{"formula": "Ta4IrMg3", "sg": "#47", "xc": "DFT-HSE06", "average DOS within approximately ±0.2 eV of the Fermi level [states/eV per atom]": 0.585}
{"formula": "CdY2GaO", "sg": "P4/mmm", "xc": "r2SCAN-L", "average DOS within approximately ±0.2 eV of the Fermi level [states/eV per atom]": 0.459}
{"formula": "SrLaRu2Ge2", "sg": "P4mm", "xc": "DFT-HSE06", "average DOS within approximately ±0.2 eV of the Fermi level [states/eV per atom]": 0.583}
{"formula": "Au5Zn4Ge", "sg": "#123", "case": "at 4 GPa", "xc": "DFT-r2SCAN", "average DOS within approximately ±0.2 eV of the Fermi level [states/eV per atom]": 0.217}
{"formula": "TiAg5", "sg": "#65", "case": "at the lattice parameters of MnAg5", "xc": "DFT-PBEsol", "average DOS within approximately ±0.2 eV of the Fermi level [states/eV per atom]": 0.792, "degree of spin polarisation around E_F [%]": 32.06, "maximum site-projected spin moment [μ_B]": 0.764}
{"formula": "TaMoPt4", "sg": "#47", "case": "at the lattice parameters of VMoPt4", "xc": "v2-sregTM", "average DOS within approximately ±0.2 eV of the Fermi level [states/eV per atom]": 0.547}
{"formula": "Al2GaP2As", "sg": "#107", "case": "+1.5% biaxial strain in (110), no Poisson relaxation", "xc": "HSE03", "average DOS within approximately ±0.2 eV of the Fermi level [states/eV per atom]": 0.359}
{"formula": "VBBiO", "sg": "#129", "xc": "TM", "average DOS within approximately ±0.2 eV of the Fermi level [states/eV per atom]": 0.378, "degree of spin polarisation around E_F [%]": 21.41, "maximum site-projected spin moment [μ_B]": 1.721}
{"formula": "Y4Ir3Au", "sg": "#123", "case": "uniaxial strain ε = +2% along [100]", "xc": "BLYP", "remark": "doubtful", "average DOS within approximately ±0.2 eV of the Fermi level [states/eV per atom]": 0.481}
{"formula": "Ti4N3", "sg": "#139", "xc": "SCAN", "average DOS within approximately ±0.2 eV of the Fermi level [states/eV per atom]": 0.520}
{"formula": "CaGe2P2", "sg": "#166", "case": "+0.8% biaxial strain parallel to (0001)", "xc": "DFT-HSE06", "average DOS within approximately ±0.2 eV of the Fermi level [states/eV per atom]": 0.044}
{"formula": "MnAgCuAl", "sg": "#216", "xc": "DFT-r2SCAN", "average DOS within approximately ±0.2 eV of the Fermi level [states/eV per atom]": 0.335, "mean carrier speed at the Fermi energy [10⁵ m/s]": 8.360, "degree of spin polarisation around E_F [%]": -20.97, "maximum site-projected spin moment [μ_B]": 3.879}
{"formula": "BaCu3O4", "sg": "Cmmm", "xc": "OFR2", "average DOS within approximately ±0.2 eV of the Fermi level [states/eV per atom]": 0.137, "degree of spin polarisation around E_F [%]": 35.09}
{"formula": "VAu3", "sg": "#221", "xc": "vdW-DF-C09", "average DOS within approximately ±0.2 eV of the Fermi level [states/eV per atom]": 0.858, "mean carrier speed at the Fermi energy [10⁵ m/s]": 3.079, "degree of spin polarisation around E_F [%]": 45.27, "elastic constant C11 [GPa]": 174.0, "elastic constant C12 [GPa]": 151.8, "elastic constant C44 [GPa]": 58.19}
{"formula": "Ta3WO6", "sg": "#146", "xc": "DFT-HSE06", "average DOS within approximately ±0.2 eV of the Fermi level [states/eV per atom]": 0.387}
{"formula": "FeGaSn", "sg": "#47", "xc": "DFT-HSE06", "remark": "not the ground state; doubtful", "average DOS within approximately ±0.2 eV of the Fermi level [states/eV per atom]": 0.401, "mean carrier speed at the Fermi energy [10⁵ m/s]": 7.149}
{"formula": "Co4Ni3Cu", "sg": "#10", "case": "uniaxial strain ε = +2% along [010]", "xc": "optPBE-vdW", "average DOS within approximately ±0.2 eV of the Fermi level [states/eV per atom]": 1.108, "degree of spin polarisation around E_F [%]": -71.36, "maximum site-projected spin moment [μ_B]": 1.662}
{"formula": "LaTi2FeO6", "sg": "R3", "xc": "DFT-r2SCAN", "average DOS within approximately ±0.2 eV of the Fermi level [states/eV per atom]": 0.522, "degree of spin polarisation around E_F [%]": -98.28, "maximum site-projected spin moment [μ_B]": 3.513}
{"formula": "YLuFe2CGe2", "sg": "Cm", "xc": "DFT-r2SCAN", "average DOS within approximately ±0.2 eV of the Fermi level [states/eV per atom]": 0.494}
{"formula": "La2AsBi", "sg": "#123", "xc": "MS1", "average DOS within approximately ±0.2 eV of the Fermi level [states/eV per atom]": 0.086}
{"formula": "NiRhPdGa", "sg": "#216", "xc": "DFT (LDA)", "average DOS within approximately ±0.2 eV of the Fermi level [states/eV per atom]": 1.198, "mean carrier speed at the Fermi energy [10⁵ m/s]": 1.658, "degree of spin polarisation around E_F [%]": -47.54, "maximum site-projected spin moment [μ_B]": 0.444}
{"formula": "MgLaIrGe2", "sg": "I-4m2", "xc": "WC", "average DOS within approximately ±0.2 eV of the Fermi level [states/eV per atom]": 0.492}
{"formula": "Co2Sn", "sg": "#194", "case": "at the lattice parameters of Co2Ge", "xc": "LAK", "average DOS within approximately ±0.2 eV of the Fermi level [states/eV per atom]": 0.870, "degree of spin polarisation around E_F [%]": -47.87, "maximum site-projected spin moment [μ_B]": 1.305}
{"formula": "Ru2CuAl6", "sg": "C2/m", "case": "at 2.5 GPa", "xc": "DFT-r2SCAN", "average DOS within approximately ±0.2 eV of the Fermi level [states/eV per atom]": 0.185}